Computed values

formula	case	theory	remark	result
Si(111) covered by 1 ML H (one per top Si atom)	etch step (*Si)SiH2F → *SiF + SiH2(g) (SiH2 leaving), 1.15 nm² cell	r2SCAN+rVV10	the saddle covers only part of the step	interatomic Si-F distance in the activated complex (bond made by the reaction) 1.78 Å; interatomic Si-F distance in the activated complex (bond cleaved by the reaction) 1.90 Å; Si-Si distance at the transition state, a bond that the reaction breaks 2.81 Å; lower bound on the magnitude of the transition-state imaginary frequency 145 cm⁻¹
hydroxylated (101) surface of α-cristobalite SiO2 with 4.9 single silanol groups nm⁻²	etch step (*CH2)2(*O)SiF + HF(g) + NH3(g) → (*CH2)(*O)SiF2 + *CH3 + NH3(g) (HF breaking the Si-C back bond, with NH3 as the proton's relay; CH2 in place of two of the site's O neighbours), 1.63 nm² cell	r2SCAN+rVV10	the saddle covers only a later part of the step	interatomic Si-F distance in the activated complex (bond made by the reaction) 1.67 Å; interatomic N-H distance in the activated complex (bond made by the reaction) 1.01 Å; interatomic C-H distance in the activated complex (bond made by the reaction) 1.48 Å; interatomic F-H distance in the activated complex (bond cleaved by the reaction) 5.12 Å; interatomic N-H distance in the activated complex (bond cleaved by the reaction) 1.25 Å; interatomic Si-C distance in the activated complex (bond cleaved by the reaction) 2.44 Å
β-Si3N4(0001) with 6.0 NH2 and 6.0 NH per nm²	etch step (*N)2(*NH)SiBr + HF(g) → (*N)2SiBrF···*NH2 (HF adding across the Si-N back bond (to *NH)), 1.50 nm² cell	r2SCAN+rVV10	-	Si-F distance at the transition state (a bond that the reaction forms) 2.29 Å; N-H distance at the transition state (a bond that the reaction forms) 1.06 Å; fluorine–hydrogen separation in the transition state for the bond that breaks 1.47 Å; TS imaginary frequency (lower bound) 306 cm⁻¹